HSE06 predicts that In$_4$HgTe$_3$ in No. 65 (remark: doubtful: it includes the strain energy of another functional's geometry) has a relative energy E$_{rel}$ (reference: P2/c ordering) of 8.618 meV atom⁻¹.